Relaxed structures from a DFT study of these cases:
- a 2-atom Pd cluster on Rh(111)
- a single Pd adatom on Rh(111)
- a 3-atom Pd cluster on Rh(111)
- a 4-atom Pd cluster on Rh(111)
- a 5-atom Pd cluster on Rh(111)
- a 6-atom Pd cluster on Rh(111)

They can include metastable forms and reference structures, such as a clean host or a free molecule. Learned potentials proposed many of the starting structures, and made any amorphous part.

A slab (PdRh64), relaxed in PBEsol with the first 32 atoms held:
65
Lattice="10.692 0 0 5.346 9.2596 0 0 0 25.047" pbc="T T F"
Rh 1.336 0.772 1.996
Rh 4.01 0.772 1.996
Rh 6.682 0.772 1.996
Rh 9.356 0.772 1.996
Rh 2.673 3.087 1.996
Rh 5.346 3.087 1.996
Rh 8.019 3.087 1.996
Rh 10.692 3.087 1.996
Rh 4.01 5.401 1.996
Rh 6.682 5.401 1.996
Rh 9.356 5.401 1.996
Rh 12.028 5.401 1.996
Rh 5.346 7.716 1.996
Rh 8.019 7.716 1.996
Rh 10.692 7.716 1.996
Rh 13.365 7.716 1.996
Rh 2.673 1.543 4.178
Rh 5.346 1.543 4.178
Rh 8.019 1.543 4.178
Rh 10.692 1.543 4.178
Rh 4.01 3.858 4.178
Rh 6.682 3.858 4.178
Rh 9.356 3.858 4.178
Rh 12.028 3.858 4.178
Rh 5.346 6.173 4.178
Rh 8.019 6.173 4.178
Rh 10.692 6.173 4.178
Rh 13.365 6.173 4.178
Rh 6.682 8.488 4.178
Rh 9.356 8.488 4.178
Rh 12.028 8.488 4.178
Rh 14.702 8.488 4.178
Rh 8.021 0.001 6.323
Rh 1.336 2.315 6.32
Rh 4.013 2.315 6.32
Rh 6.687 2.316 6.325
Rh 9.354 2.316 6.325
Rh 2.674 4.632 6.32
Rh 5.351 4.633 6.331
Rh 8.021 4.63 6.32
Rh 10.69 4.633 6.331
Rh 4.013 6.948 6.325
Rh 6.684 6.946 6.32
Rh 9.357 6.946 6.32
Rh 12.028 6.948 6.325
Rh 5.346 9.258 6.326
Rh 8.021 9.256 6.331
Rh 10.695 9.258 6.326
Rh 1.339 0.776 8.471
Rh 4.01 0.776 8.471
Rh 6.684 0.772 8.471
Rh 9.357 0.772 8.47
Rh 2.675 3.087 8.467
Rh 5.345 3.086 8.471
Rh 8.021 3.086 8.486
Rh 10.697 3.086 8.471
Rh 4.009 5.4 8.471
Rh 6.666 5.391 8.48
Rh 9.376 5.391 8.48
Rh 12.032 5.4 8.47
Rh 5.346 7.718 8.486
Rh 8.021 7.739 8.48
Rh 10.695 7.718 8.485
Rh 13.367 7.717 8.471
Pd 8.021 6.174 10.508

A slab (PdRh64), relaxed in PBEsol with the first 32 atoms held:
65
Lattice="10.692 0 0 5.346 9.2596 0 0 0 25.047" pbc="T T F"
Rh 1.336 0.772 1.996
Rh 4.01 0.772 1.996
Rh 6.682 0.772 1.996
Rh 9.356 0.772 1.996
Rh 2.673 3.087 1.996
Rh 5.346 3.087 1.996
Rh 8.019 3.087 1.996
Rh 10.692 3.087 1.996
Rh 4.01 5.401 1.996
Rh 6.682 5.401 1.996
Rh 9.356 5.401 1.996
Rh 12.028 5.401 1.996
Rh 5.346 7.716 1.996
Rh 8.019 7.716 1.996
Rh 10.692 7.716 1.996
Rh 13.365 7.716 1.996
Rh 2.673 1.543 4.178
Rh 5.346 1.543 4.178
Rh 8.019 1.543 4.178
Rh 10.692 1.543 4.178
Rh 4.01 3.858 4.178
Rh 6.682 3.858 4.178
Rh 9.356 3.858 4.178
Rh 12.028 3.858 4.178
Rh 5.346 6.173 4.178
Rh 8.019 6.173 4.178
Rh 10.692 6.173 4.178
Rh 13.365 6.173 4.178
Rh 6.682 8.488 4.178
Rh 9.356 8.488 4.178
Rh 12.028 8.488 4.178
Rh 14.702 8.488 4.178
Rh 5.348 0.001 6.321
Rh 8.02 0.001 6.321
Rh 1.338 2.311 6.323
Rh 4.012 2.315 6.323
Rh 6.684 2.315 6.321
Rh 9.356 2.315 6.324
Rh 2.679 4.633 6.323
Rh 5.35 4.632 6.33
Rh 8.018 4.631 6.329
Rh 10.689 4.633 6.323
Rh 4.013 6.947 6.33
Rh 6.684 6.945 6.31
Rh 9.354 6.947 6.33
Rh 12.03 6.947 6.323
Rh 5.347 9.257 6.329
Rh 8.021 9.257 6.33
Rh 1.337 0.776 8.481
Rh 4.013 0.776 8.472
Rh 6.684 0.772 8.47
Rh 9.355 0.777 8.472
Rh 2.673 3.088 8.47
Rh 5.345 3.083 8.472
Rh 8.023 3.083 8.472
Rh 10.696 3.089 8.47
Rh 4.008 5.4 8.481
Rh 6.684 5.38 8.477
Rh 9.36 5.4 8.481
Rh 12.03 5.4 8.47
Rh 5.329 7.728 8.477
Rh 8.039 7.728 8.478
Rh 10.698 7.717 8.472
Rh 13.362 7.717 8.472
Pd 6.682 6.943 10.507

A slab (PdRh64, net moment 1 μB), relaxed in r2SCAN+rVV10 with the first 32 atoms held:
65
Lattice="10.7147 0 0 5.3573 9.2792 0 0 0 25.1" pbc="T T F"
Rh 1.339 0.774 2
Rh 4.019 0.774 2
Rh 6.696 0.774 2
Rh 9.376 0.774 2
Rh 2.679 3.093 2
Rh 5.357 3.093 2
Rh 8.036 3.093 2
Rh 10.715 3.093 2
Rh 4.019 5.412 2
Rh 6.696 5.412 2
Rh 9.376 5.412 2
Rh 12.054 5.412 2
Rh 5.357 7.732 2
Rh 8.036 7.732 2
Rh 10.715 7.732 2
Rh 13.393 7.732 2
Rh 2.679 1.546 4.187
Rh 5.357 1.546 4.187
Rh 8.036 1.546 4.187
Rh 10.715 1.546 4.187
Rh 4.019 3.866 4.187
Rh 6.696 3.866 4.187
Rh 9.376 3.866 4.187
Rh 12.054 3.866 4.187
Rh 5.357 6.186 4.187
Rh 8.036 6.186 4.187
Rh 10.715 6.186 4.187
Rh 13.393 6.186 4.187
Rh 6.696 8.506 4.187
Rh 9.376 8.506 4.187
Rh 12.054 8.506 4.187
Rh 14.733 8.506 4.187
Rh 8.036 0 6.341
Rh 4.02 2.318 6.338
Rh 6.7 2.319 6.344
Rh 9.372 2.319 6.344
Rh 12.052 2.318 6.338
Rh 5.36 4.641 6.347
Rh 8.036 4.638 6.332
Rh 10.712 4.641 6.347
Rh 13.393 4.641 6.338
Rh 6.696 6.959 6.333
Rh 9.376 6.959 6.333
Rh 12.053 6.962 6.344
Rh 14.733 6.962 6.344
Rh 8.036 9.276 6.347
Rh 10.717 9.276 6.344
Rh 16.069 9.276 6.344
Rh 1.341 0.775 8.498
Rh 4.016 0.775 8.498
Rh 6.696 0.773 8.499
Rh 9.375 0.773 8.499
Rh 2.678 3.093 8.496
Rh 5.354 3.093 8.498
Rh 8.036 3.094 8.513
Rh 10.717 3.093 8.498
Rh 4.017 5.41 8.498
Rh 6.68 5.403 8.499
Rh 9.391 5.403 8.499
Rh 12.054 5.41 8.498
Rh 5.358 7.732 8.513
Rh 10.713 7.732 8.513
Rh 13.393 7.732 8.499
Rh 8.036 7.751 8.499
Pd 8.036 6.186 10.542

A slab (PdRh64), relaxed in RPBE with the first 32 atoms held:
65
Lattice="10.9002 0 0 5.4501 9.4399 0 0 0 25.5347" pbc="T T F"
Rh 1.362 0.787 2.035
Rh 4.088 0.787 2.035
Rh 6.812 0.787 2.035
Rh 9.538 0.787 2.035
Rh 2.725 3.147 2.035
Rh 5.45 3.147 2.035
Rh 8.175 3.147 2.035
Rh 10.9 3.147 2.035
Rh 4.088 5.506 2.035
Rh 6.812 5.506 2.035
Rh 9.538 5.506 2.035
Rh 12.262 5.506 2.035
Rh 5.45 7.866 2.035
Rh 8.175 7.866 2.035
Rh 10.9 7.866 2.035
Rh 13.625 7.866 2.035
Rh 2.725 1.573 4.259
Rh 5.45 1.573 4.259
Rh 8.175 1.573 4.259
Rh 10.9 1.573 4.259
Rh 4.088 3.933 4.259
Rh 6.812 3.933 4.259
Rh 9.538 3.933 4.259
Rh 12.262 3.933 4.259
Rh 5.45 6.293 4.259
Rh 8.175 6.293 4.259
Rh 10.9 6.293 4.259
Rh 13.625 6.293 4.259
Rh 6.812 8.653 4.259
Rh 9.538 8.653 4.259
Rh 12.262 8.653 4.259
Rh 14.988 8.653 4.259
Rh 8.175 0 6.441
Rh 1.361 2.359 6.438
Rh 4.089 2.359 6.438
Rh 6.816 2.36 6.443
Rh 9.535 2.36 6.443
Rh 2.725 4.722 6.437
Rh 5.455 4.723 6.45
Rh 8.175 4.72 6.438
Rh 10.896 4.722 6.449
Rh 4.089 7.082 6.443
Rh 6.813 7.08 6.438
Rh 9.538 7.08 6.438
Rh 12.261 7.083 6.443
Rh 5.449 9.437 6.443
Rh 8.175 9.435 6.449
Rh 10.902 9.437 6.443
Rh 1.364 0.789 8.631
Rh 4.087 0.789 8.631
Rh 6.813 0.786 8.631
Rh 9.538 0.786 8.631
Rh 2.725 3.147 8.627
Rh 5.447 3.146 8.631
Rh 8.175 3.145 8.645
Rh 10.903 3.146 8.631
Rh 4.086 5.505 8.631
Rh 6.795 5.497 8.643
Rh 9.556 5.497 8.643
Rh 12.265 5.504 8.631
Rh 5.449 7.867 8.645
Rh 8.175 7.887 8.643
Rh 10.902 7.867 8.645
Rh 13.626 7.867 8.631
Pd 8.175 6.293 10.735

A slab (Pd2Rh64), relaxed in PBEsol with the first 32 atoms held:
66
Lattice="10.692 0 0 5.346 9.2596 0 0 0 25.047" pbc="T T F"
Rh 1.336 0.772 1.996
Rh 4.01 0.772 1.996
Rh 6.682 0.772 1.996
Rh 9.356 0.772 1.996
Rh 2.673 3.087 1.996
Rh 5.346 3.087 1.996
Rh 8.019 3.087 1.996
Rh 10.692 3.087 1.996
Rh 4.01 5.401 1.996
Rh 6.682 5.401 1.996
Rh 9.356 5.401 1.996
Rh 12.028 5.401 1.996
Rh 5.346 7.716 1.996
Rh 8.019 7.716 1.996
Rh 10.692 7.716 1.996
Rh 13.365 7.716 1.996
Rh 2.673 1.543 4.178
Rh 5.346 1.543 4.178
Rh 8.019 1.543 4.178
Rh 10.692 1.543 4.178
Rh 4.01 3.858 4.178
Rh 6.682 3.858 4.178
Rh 9.356 3.858 4.178
Rh 12.028 3.858 4.178
Rh 5.346 6.173 4.178
Rh 8.019 6.173 4.178
Rh 10.692 6.173 4.178
Rh 13.365 6.173 4.178
Rh 6.682 8.488 4.178
Rh 9.356 8.488 4.178
Rh 12.028 8.488 4.178
Rh 14.702 8.488 4.178
Rh 1.338 2.313 6.318
Rh 4.014 2.313 6.322
Rh 6.684 2.314 6.327
Rh 9.354 2.313 6.322
Rh 2.677 4.635 6.329
Rh 5.352 4.633 6.332
Rh 8.016 4.633 6.332
Rh 10.691 4.635 6.329
Rh 4.012 6.947 6.324
Rh 6.684 6.947 6.319
Rh 9.357 6.947 6.324
Rh 12.03 6.95 6.329
Rh 5.346 9.253 6.332
Rh 8.022 9.253 6.332
Rh 10.696 9.256 6.327
Rh 13.365 9.256 6.327
Rh 1.338 0.777 8.469
Rh 4.011 0.773 8.47
Rh 6.684 0.768 8.472
Rh 9.357 0.773 8.47
Rh 2.672 3.083 8.467
Rh 5.343 3.076 8.481
Rh 8.025 3.076 8.481
Rh 10.697 3.083 8.467
Rh 3.991 5.385 8.484
Rh 6.684 5.372 8.482
Rh 9.378 5.385 8.484
Rh 12.03 5.395 8.472
Rh 5.344 7.741 8.486
Rh 8.024 7.741 8.486
Rh 10.694 7.714 8.488
Rh 13.367 7.714 8.488
Pd 5.344 6.236 10.544
Pd 8.025 6.237 10.543

A slab (Pd2Rh64, net moment 1.2 μB), relaxed in r2SCAN+rVV10 with the first 32 atoms held:
66
Lattice="10.7147 0 0 5.3573 9.2792 0 0 0 25.1" pbc="T T F"
Rh 1.339 0.774 2
Rh 4.019 0.774 2
Rh 6.696 0.774 2
Rh 9.376 0.774 2
Rh 2.679 3.093 2
Rh 5.357 3.093 2
Rh 8.036 3.093 2
Rh 10.715 3.093 2
Rh 4.019 5.412 2
Rh 6.696 5.412 2
Rh 9.376 5.412 2
Rh 12.054 5.412 2
Rh 5.357 7.732 2
Rh 8.036 7.732 2
Rh 10.715 7.732 2
Rh 13.393 7.732 2
Rh 2.679 1.546 4.187
Rh 5.357 1.546 4.187
Rh 8.036 1.546 4.187
Rh 10.715 1.546 4.187
Rh 4.019 3.866 4.187
Rh 6.696 3.866 4.187
Rh 9.376 3.866 4.187
Rh 12.054 3.866 4.187
Rh 5.357 6.186 4.187
Rh 8.036 6.186 4.187
Rh 10.715 6.186 4.187
Rh 13.393 6.186 4.187
Rh 6.696 8.506 4.187
Rh 9.376 8.506 4.187
Rh 12.054 8.506 4.187
Rh 14.733 8.506 4.187
Rh 1.339 2.316 6.337
Rh 4.022 2.317 6.34
Rh 6.696 2.316 6.347
Rh 9.371 2.317 6.34
Rh 2.681 4.643 6.346
Rh 5.362 4.641 6.344
Rh 8.031 4.641 6.344
Rh 10.712 4.643 6.346
Rh 6.696 6.96 6.328
Rh 9.375 6.961 6.337
Rh 12.054 6.964 6.347
Rh 14.732 6.961 6.337
Rh 5.355 9.272 6.348
Rh 8.038 9.272 6.348
Rh 10.717 9.275 6.345
Rh 13.391 9.275 6.345
Rh 1.339 0.775 8.497
Rh 4.016 0.772 8.498
Rh 6.696 0.769 8.501
Rh 9.377 0.772 8.498
Rh 2.676 3.089 8.496
Rh 5.353 3.085 8.509
Rh 8.04 3.085 8.509
Rh 10.717 3.089 8.496
Rh 3.998 5.396 8.503
Rh 6.696 5.385 8.502
Rh 9.395 5.396 8.503
Rh 12.054 5.405 8.499
Rh 10.713 7.728 8.515
Rh 13.394 7.728 8.515
Rh 5.355 7.753 8.505
Rh 8.038 7.753 8.505
Pd 5.345 6.25 10.578
Pd 8.048 6.25 10.578

A slab (Pd2Rh64), relaxed in RPBE with the first 32 atoms held:
66
Lattice="10.9002 0 0 5.4501 9.4399 0 0 0 25.5347" pbc="T T F"
Rh 1.362 0.787 2.035
Rh 4.088 0.787 2.035
Rh 6.812 0.787 2.035
Rh 9.538 0.787 2.035
Rh 2.725 3.147 2.035
Rh 5.45 3.147 2.035
Rh 8.175 3.147 2.035
Rh 10.9 3.147 2.035
Rh 4.088 5.506 2.035
Rh 6.812 5.506 2.035
Rh 9.538 5.506 2.035
Rh 12.262 5.506 2.035
Rh 5.45 7.866 2.035
Rh 8.175 7.866 2.035
Rh 10.9 7.866 2.035
Rh 13.625 7.866 2.035
Rh 2.725 1.573 4.259
Rh 5.45 1.573 4.259
Rh 8.175 1.573 4.259
Rh 10.9 1.573 4.259
Rh 4.088 3.933 4.259
Rh 6.812 3.933 4.259
Rh 9.538 3.933 4.259
Rh 12.262 3.933 4.259
Rh 5.45 6.293 4.259
Rh 8.175 6.293 4.259
Rh 10.9 6.293 4.259
Rh 13.625 6.293 4.259
Rh 6.812 8.653 4.259
Rh 9.538 8.653 4.259
Rh 12.262 8.653 4.259
Rh 14.988 8.653 4.259
Rh 1.362 2.357 6.436
Rh 4.091 2.357 6.439
Rh 6.812 2.358 6.444
Rh 9.534 2.357 6.439
Rh 2.729 4.724 6.447
Rh 10.896 4.724 6.448
Rh 4.088 7.081 6.441
Rh 6.812 7.08 6.436
Rh 9.536 7.081 6.441
Rh 12.262 7.084 6.445
Rh 10.902 9.435 6.444
Rh 13.623 9.435 6.444
Rh 5.456 4.723 6.451
Rh 8.168 4.723 6.451
Rh 5.448 9.43 6.451
Rh 8.176 9.43 6.451
Rh 1.362 0.79 8.63
Rh 4.087 0.786 8.63
Rh 6.812 0.782 8.632
Rh 9.538 0.786 8.63
Rh 2.722 3.142 8.626
Rh 5.446 3.136 8.64
Rh 8.179 3.136 8.64
Rh 10.903 3.142 8.626
Rh 4.068 5.49 8.645
Rh 9.557 5.49 8.645
Rh 12.263 5.499 8.631
Rh 5.446 7.888 8.649
Rh 8.178 7.888 8.649
Rh 10.901 7.863 8.646
Rh 13.624 7.863 8.646
Rh 6.812 5.479 8.654
Pd 5.429 6.364 10.775
Pd 8.196 6.364 10.775

A slab (Pd3Rh64), relaxed in PBEsol with the first 32 atoms held:
67
Lattice="10.692 0 0 5.346 9.2596 0 0 0 25.047" pbc="T T F"
Rh 1.336 0.772 1.996
Rh 4.01 0.772 1.996
Rh 6.682 0.772 1.996
Rh 9.356 0.772 1.996
Rh 2.673 3.087 1.996
Rh 5.346 3.087 1.996
Rh 8.019 3.087 1.996
Rh 10.692 3.087 1.996
Rh 4.01 5.401 1.996
Rh 6.682 5.401 1.996
Rh 9.356 5.401 1.996
Rh 12.028 5.401 1.996
Rh 5.346 7.716 1.996
Rh 8.019 7.716 1.996
Rh 10.692 7.716 1.996
Rh 13.365 7.716 1.996
Rh 2.673 1.543 4.178
Rh 5.346 1.543 4.178
Rh 8.019 1.543 4.178
Rh 10.692 1.543 4.178
Rh 4.01 3.858 4.178
Rh 6.682 3.858 4.178
Rh 9.356 3.858 4.178
Rh 12.028 3.858 4.178
Rh 5.346 6.173 4.178
Rh 8.019 6.173 4.178
Rh 10.692 6.173 4.178
Rh 13.365 6.173 4.178
Rh 6.682 8.488 4.178
Rh 9.356 8.488 4.178
Rh 12.028 8.488 4.178
Rh 14.702 8.488 4.178
Rh 5.348 0.001 6.33
Rh 8.02 0.001 6.33
Rh 1.338 2.311 6.324
Rh 4.016 2.312 6.324
Rh 6.684 2.315 6.33
Rh 9.352 2.313 6.324
Rh 2.678 4.632 6.323
Rh 5.354 4.633 6.334
Rh 8.014 4.633 6.334
Rh 10.69 4.633 6.324
Rh 4.017 6.95 6.334
Rh 6.684 6.946 6.323
Rh 9.351 6.95 6.334
Rh 12.03 6.951 6.324
Rh 5.347 9.253 6.334
Rh 8.021 9.253 6.334
Rh 1.338 0.805 8.48
Rh 4.014 0.779 8.484
Rh 6.684 0.772 8.475
Rh 9.354 0.779 8.484
Rh 2.671 3.089 8.466
Rh 5.343 3.081 8.483
Rh 8.025 3.081 8.484
Rh 10.697 3.089 8.466
Rh 3.983 5.386 8.48
Rh 6.684 5.367 8.49
Rh 9.386 5.386 8.479
Rh 12.03 5.398 8.466
Rh 5.317 7.735 8.49
Rh 8.051 7.735 8.49
Rh 10.701 7.716 8.484
Rh 13.359 7.716 8.483
Pd 5.328 6.162 10.569
Pd 8.041 6.163 10.568
Pd 6.685 8.512 10.568

A slab (Pd3Rh64, net moment 1.3 μB), relaxed in r2SCAN+rVV10 with the first 32 atoms held:
67
Lattice="10.7147 0 0 5.3573 9.2792 0 0 0 25.1" pbc="T T F"
Rh 1.339 0.774 2
Rh 4.019 0.774 2
Rh 6.696 0.774 2
Rh 9.376 0.774 2
Rh 2.679 3.093 2
Rh 5.357 3.093 2
Rh 8.036 3.093 2
Rh 10.715 3.093 2
Rh 4.019 5.412 2
Rh 6.696 5.412 2
Rh 9.376 5.412 2
Rh 12.054 5.412 2
Rh 5.357 7.732 2
Rh 8.036 7.732 2
Rh 10.715 7.732 2
Rh 13.393 7.732 2
Rh 2.679 1.546 4.187
Rh 5.357 1.546 4.187
Rh 8.036 1.546 4.187
Rh 10.715 1.546 4.187
Rh 4.019 3.866 4.187
Rh 6.696 3.866 4.187
Rh 9.376 3.866 4.187
Rh 12.054 3.866 4.187
Rh 5.357 6.186 4.187
Rh 8.036 6.186 4.187
Rh 10.715 6.186 4.187
Rh 13.393 6.186 4.187
Rh 6.696 8.506 4.187
Rh 9.376 8.506 4.187
Rh 12.054 8.506 4.187
Rh 14.733 8.506 4.187
Rh 5.358 0.001 6.349
Rh 8.034 0 6.349
Rh 1.339 2.315 6.34
Rh 4.024 2.316 6.342
Rh 6.696 2.318 6.349
Rh 9.369 2.316 6.342
Rh 2.682 4.641 6.34
Rh 5.364 4.641 6.347
Rh 8.029 4.641 6.347
Rh 10.711 4.641 6.341
Rh 4.023 6.964 6.347
Rh 6.696 6.959 6.331
Rh 9.37 6.964 6.347
Rh 12.054 6.966 6.342
Rh 5.355 9.272 6.347
Rh 8.037 9.271 6.347
Rh 1.339 0.805 8.497
Rh 4.018 0.779 8.512
Rh 6.696 0.773 8.504
Rh 9.374 0.779 8.512
Rh 2.675 3.095 8.495
Rh 5.353 3.089 8.512
Rh 8.04 3.089 8.512
Rh 10.718 3.095 8.495
Rh 3.99 5.396 8.497
Rh 6.696 5.381 8.511
Rh 9.403 5.396 8.497
Rh 12.054 5.409 8.495
Rh 5.329 7.748 8.511
Rh 8.063 7.748 8.511
Rh 10.72 7.73 8.512
Rh 13.388 7.73 8.512
Pd 5.327 6.168 10.602
Pd 8.066 6.168 10.602
Pd 6.696 8.541 10.602

A slab (Pd3Rh64), relaxed in RPBE with the first 32 atoms held:
67
Lattice="10.9002 0 0 5.4501 9.4399 0 0 0 25.5347" pbc="T T F"
Rh 1.362 0.787 2.035
Rh 4.088 0.787 2.035
Rh 6.812 0.787 2.035
Rh 9.538 0.787 2.035
Rh 2.725 3.147 2.035
Rh 5.45 3.147 2.035
Rh 8.175 3.147 2.035
Rh 10.9 3.147 2.035
Rh 4.088 5.506 2.035
Rh 6.812 5.506 2.035
Rh 9.538 5.506 2.035
Rh 12.262 5.506 2.035
Rh 5.45 7.866 2.035
Rh 8.175 7.866 2.035
Rh 10.9 7.866 2.035
Rh 13.625 7.866 2.035
Rh 2.725 1.573 4.259
Rh 5.45 1.573 4.259
Rh 8.175 1.573 4.259
Rh 10.9 1.573 4.259
Rh 4.088 3.933 4.259
Rh 6.812 3.933 4.259
Rh 9.538 3.933 4.259
Rh 12.262 3.933 4.259
Rh 5.45 6.293 4.259
Rh 8.175 6.293 4.259
Rh 10.9 6.293 4.259
Rh 13.625 6.293 4.259
Rh 6.812 8.653 4.259
Rh 9.538 8.653 4.259
Rh 12.262 8.653 4.259
Rh 14.988 8.653 4.259
Rh 5.451 0 6.446
Rh 8.175 0 6.446
Rh 1.363 2.354 6.443
Rh 4.093 2.357 6.441
Rh 6.813 2.359 6.446
Rh 9.533 2.357 6.441
Rh 2.73 4.723 6.443
Rh 10.895 4.723 6.443
Rh 6.813 7.08 6.441
Rh 12.263 7.086 6.441
Rh 5.458 4.724 6.452
Rh 8.167 4.723 6.452
Rh 4.095 7.085 6.452
Rh 9.53 7.085 6.452
Rh 5.449 9.431 6.452
Rh 8.176 9.431 6.452
Rh 1.363 0.817 8.638
Rh 4.091 0.793 8.642
Rh 6.813 0.786 8.633
Rh 9.534 0.793 8.642
Rh 2.722 3.148 8.626
Rh 5.446 3.14 8.642
Rh 8.179 3.14 8.642
Rh 10.904 3.148 8.626
Rh 4.061 5.491 8.638
Rh 9.564 5.491 8.638
Rh 12.263 5.503 8.626
Rh 10.908 7.866 8.642
Rh 13.617 7.866 8.642
Rh 6.813 5.475 8.659
Rh 5.423 7.882 8.659
Rh 8.203 7.882 8.659
Pd 5.409 6.269 10.801
Pd 8.217 6.269 10.801
Pd 6.812 8.701 10.801

A slab (Pd4Rh64), relaxed in PBEsol with the first 32 atoms held:
68
Lattice="10.692 0 0 5.346 9.2596 0 0 0 25.047" pbc="T T F"
Rh 1.336 0.772 1.996
Rh 4.01 0.772 1.996
Rh 6.682 0.772 1.996
Rh 9.356 0.772 1.996
Rh 2.673 3.087 1.996
Rh 5.346 3.087 1.996
Rh 8.019 3.087 1.996
Rh 10.692 3.087 1.996
Rh 4.01 5.401 1.996
Rh 6.682 5.401 1.996
Rh 9.356 5.401 1.996
Rh 12.028 5.401 1.996
Rh 5.346 7.716 1.996
Rh 8.019 7.716 1.996
Rh 10.692 7.716 1.996
Rh 13.365 7.716 1.996
Rh 2.673 1.543 4.178
Rh 5.346 1.543 4.178
Rh 8.019 1.543 4.178
Rh 10.692 1.543 4.178
Rh 4.01 3.858 4.178
Rh 6.682 3.858 4.178
Rh 9.356 3.858 4.178
Rh 12.028 3.858 4.178
Rh 5.346 6.173 4.178
Rh 8.019 6.173 4.178
Rh 10.692 6.173 4.178
Rh 13.365 6.173 4.178
Rh 6.682 8.488 4.178
Rh 9.356 8.488 4.178
Rh 12.028 8.488 4.178
Rh 14.702 8.488 4.178
Rh 0.001 0.001 6.329
Rh 8.024 0.003 6.333
Rh 1.333 2.308 6.332
Rh 4.013 2.309 6.326
Rh 6.691 2.312 6.326
Rh 9.357 2.311 6.333
Rh 2.675 4.63 6.322
Rh 5.354 4.632 6.326
Rh 8.025 4.631 6.337
Rh 10.689 4.63 6.331
Rh 6.687 6.949 6.332
Rh 9.353 6.948 6.332
Rh 12.028 6.949 6.331
Rh 4.015 6.953 6.332
Rh 8.019 9.256 6.332
Rh 10.695 9.256 6.337
Rh 1.335 0.801 8.491
Rh 4.021 0.805 8.489
Rh 6.69 0.778 8.486
Rh 9.36 0.77 8.492
Rh 2.679 3.092 8.466
Rh 5.347 3.088 8.467
Rh 8.018 3.079 8.486
Rh 10.7 3.084 8.485
Rh 4.01 5.397 8.466
Rh 6.661 5.378 8.489
Rh 9.359 5.362 8.487
Rh 12.055 5.388 8.482
Rh 5.322 7.705 8.491
Rh 8.014 7.721 8.465
Rh 10.73 7.736 8.487
Rh 13.373 7.713 8.485
Pd 7.971 6.168 10.6
Pd 10.688 6.178 10.565
Pd 6.637 8.517 10.578
Pd 9.338 8.536 10.6

A slab (Pd4Rh64), relaxed in PBEsol with the first 32 atoms held:
68
Lattice="10.692 0 0 5.346 9.2596 0 0 0 25.047" pbc="T T F"
Rh 1.336 0.772 1.996
Rh 4.01 0.772 1.996
Rh 6.682 0.772 1.996
Rh 9.356 0.772 1.996
Rh 2.673 3.087 1.996
Rh 5.346 3.087 1.996
Rh 8.019 3.087 1.996
Rh 10.692 3.087 1.996
Rh 4.01 5.401 1.996
Rh 6.682 5.401 1.996
Rh 9.356 5.401 1.996
Rh 12.028 5.401 1.996
Rh 5.346 7.716 1.996
Rh 8.019 7.716 1.996
Rh 10.692 7.716 1.996
Rh 13.365 7.716 1.996
Rh 2.673 1.543 4.178
Rh 5.346 1.543 4.178
Rh 8.019 1.543 4.178
Rh 10.692 1.543 4.178
Rh 4.01 3.858 4.178
Rh 6.682 3.858 4.178
Rh 9.356 3.858 4.178
Rh 12.028 3.858 4.178
Rh 5.346 6.173 4.178
Rh 8.019 6.173 4.178
Rh 10.692 6.173 4.178
Rh 13.365 6.173 4.178
Rh 6.682 8.488 4.178
Rh 9.356 8.488 4.178
Rh 12.028 8.488 4.178
Rh 14.702 8.488 4.178
Rh 5.348 0.001 6.332
Rh 8.02 0.001 6.331
Rh 1.338 2.317 6.316
Rh 4.015 2.313 6.325
Rh 6.684 2.316 6.331
Rh 9.353 2.313 6.326
Rh 2.673 4.63 6.316
Rh 5.35 4.634 6.335
Rh 8.018 4.634 6.334
Rh 10.694 4.63 6.316
Rh 4.015 6.946 6.334
Rh 6.684 6.945 6.32
Rh 9.353 6.946 6.334
Rh 12.03 6.95 6.325
Rh 5.349 9.256 6.335
Rh 8.019 9.256 6.334
Rh 1.338 0.792 8.489
Rh 4.015 0.781 8.486
Rh 6.684 0.772 8.475
Rh 9.353 0.781 8.486
Rh 2.671 3.09 8.467
Rh 5.342 3.08 8.486
Rh 8.026 3.08 8.486
Rh 10.697 3.089 8.467
Rh 3.994 5.392 8.489
Rh 6.684 5.369 8.482
Rh 9.374 5.392 8.489
Rh 12.03 5.398 8.467
Rh 5.319 7.734 8.482
Rh 8.05 7.734 8.482
Rh 10.703 7.716 8.486
Rh 13.357 7.716 8.486
Pd 5.306 6.15 10.575
Pd 8.061 6.15 10.575
Pd 6.684 8.536 10.575
Pd 6.684 6.946 12.589
